Computed values

At the DFT (r2SCAN) level, an O atom (bonded to 3 Ga at 1.84 to 2.02 Å) in a-InGaO (In:Ga = 1:5) (melt-quench model no. 7, without defects) (remark: such values missed their lab check; a learned potential made the glass) shows a ¹⁷O quadrupole coupling constant (C_Q) of 4.68 MHz and an EFG asymmetry parameter η of 0.59.

According to DFT (r2SCAN), an O atom (bonded to 3 In and 1 Zn; 2.94 Å from the defect) at an O vacancy (charge +2; the missing O was bonded to 2 In, 1 Ga and 1 Zn; nearest metals In at 2.0 Å, Zn at 2.0 Å, In at 2.4 Å, Ga at 2.6 Å and Ga at 3.6 Å) in amorphous In-Ga-Zn-O (In:Ga:Zn = 2:3:1) (remark: such values missed their lab check; a learned potential made the glass) has a ¹⁷O quadrupole coupling constant (C_Q) of -4.01 MHz and an EFG asymmetry parameter η of 0.65.

According to HSE06 on r²SCAN geometries, an O atom (bonded to 1 In and 3 Zn at 1.95 to 2.13 Å) in amorphous In-Zn oxide (In:Zn = 1:3) (defect-free, quenched sample 6) (remark: such values missed their lab check; a learned potential made the glass) has a ¹⁷O quadrupole coupling constant (C_Q) of -1.98 MHz.

At the HSE06 on r²SCAN geometries level, an O atom (bonded to 3 In and 1 Zn at 1.94 to 2.42 Å) in a-InZnO (In:Zn = 5:1) (melt-quench model no. 3, without defects) (remark: such values missed their lab check; a learned potential made the glass) shows a ¹⁷O quadrupole coupling constant (C_Q) of -1.68 MHz.

At the HSE06 on r²SCAN geometries level, an O atom (bonded to 1 In and 2 Ga; 2.66 Å from the defect) at an O vacancy holding two H (charge 0; as two H on metals; the missing O was bonded to 3 In; nearest metals In at 1.9 Å, In at 2.1 Å, In at 2.3 Å, In at 3.1 Å and Ga at 3.4 Å) in amorphous In-Ga-Zn-O (In:Ga:Zn = 2:1:1) (remark: such values missed their lab check; a learned potential made the glass) shows a ¹⁷O quadrupole coupling constant (C_Q) of 4.25 MHz.

At the LAK on r²SCAN geometries level, an O atom (bonded to 3 In and 1 Ga; 2.58 Å from the defect) at an O vacancy with one H 3.6 Å away (charge -1; as H on metal; the missing O was bonded to 3 In; the metals nearest to the vacant site are Ga at 1.7 Å, In at 1.7 Å, In at 2.3 Å, In at 3.1 Å and In at 3.1 Å) in amorphous In-Ga-Zn-O (In:Ga:Zn = 3:1:1) (remark: such values missed their lab check; a learned potential made the glass; it may ionize in a larger cell; metals trap two of the electrons, and in HSE06 such forms are almost never as stable as charge +1) shows a ¹⁷O quadrupole coupling constant (C_Q) of 3.56 MHz.

At the DFT (r2SCAN) level, an O atom (bonded to 3 In and 1 Zn at 2.07 to 2.20 Å) in a-InZnO (In:Zn = 2:1) (melt-quench model no. 8, without defects) (remark: such values missed their lab check; a learned potential made the glass) shows a ¹⁷O quadrupole coupling constant (C_Q) of 3.24 MHz and an EFG asymmetry parameter η of 0.49.

According to DFT (r2SCAN), an O atom (bonded to 2 Ga and 2 Zn at 1.84 to 2.48 Å) in amorphous Ga-Zn oxide (Ga:Zn = 1:5) (defect-free, quenched sample 3) (remark: such values missed their lab check; a learned potential made the glass; the sign means little, as η is near 1) has a ¹⁷O quadrupole coupling constant (C_Q) of 4.00 MHz and an EFG asymmetry parameter η of 0.94.

According to HSE06 on r²SCAN geometries, an O atom (bonded to 2 In and 1 Ga; 3.41 Å from the defect) at an O vacancy with one H 3.3 Å away (charge -1; as H on metal; the missing O was bonded to 1 In and 2 Ga; the metals nearest to the vacant site are In at 1.5 Å, Ga at 1.7 Å, Ga at 2.7 Å, Ga at 3.5 Å and In at 3.7 Å) in a-InGaO (In:Ga = 1:1) (remark: such values missed their lab check; a learned potential made the glass; metals trap two of the electrons, and in HSE06 such forms are almost never as stable as charge +1) has a ¹⁷O quadrupole coupling constant (C_Q) of 5.67 MHz.

At the HSE06 on r²SCAN geometries level, an O atom (bonded to 2 In, 1 Ga and 1 Zn at 1.99 to 2.17 Å) in amorphous In-Ga-Zn-O (In:Ga:Zn = 4:1:1) (melt-quench model no. 5, without defects) (remark: such values missed their lab check; a learned potential made the glass; the sign means little, as η is near 1) shows a ¹⁷O quadrupole coupling constant (C_Q) of -1.99 MHz.

At the DFT (r2SCAN) level, an O atom (bonded to 1 In and 2 Ga; 2.81 Å from the defect) at an O vacancy (charge 0; the missing O was bonded to 1 In, 1 Ga and 1 Zn; nearest metals In at 1.3 Å, Ga at 1.7 Å, Zn at 3.2 Å, In at 3.4 Å and Zn at 3.5 Å) in amorphous In-Ga-Zn-O (In:Ga:Zn = 1:2:1) (remark: such values missed their lab check; a learned potential made the glass; includes a lasting rearrangement of the glass) shows a ¹⁷O quadrupole coupling constant (C_Q) of 6.20 MHz and an EFG asymmetry parameter η of 0.31.

At the LAK on r²SCAN geometries level, an O atom (bonded to 1 Ga and 3 Zn; 3.08 Å from the defect) at an O vacancy holding one H (charge +1; as H on metal; the missing O was bonded to 4 Zn; nearest metals Zn at 1.7 Å, Zn at 2.0 Å, Zn at 2.2 Å, Zn at 2.7 Å and Zn at 3.2 Å) in a-GaZnO (Ga:Zn = 1:2) (remark: such values missed their lab check; a learned potential made the glass) shows a ¹⁷O quadrupole coupling constant (C_Q) of 1.74 MHz.